Simulation summary

α-cristobalite SiO2(101) with 4.9 single silanols per nm², band of the antisymmetric Ga-C stretch of CH3 bonded to Ga (2 modes per cell) at the reacting site after the step Hf-O-H* + GaMe3 → Hf-O-GaMe2* + CH4 (earlier: HfCl4 binds at O-H and loses Cl as HCl, then H2O replaces the grafted group's Cl with OH, releasing HCl (three times)), 1.6 nm² cell by PBEsol (remark: not checked against measurements; the product may have lower forms; less sure, as it couples to atoms that were held; rough, from few k-points) -> total in-plane IR intensity per cell (both components added) 180 km/mol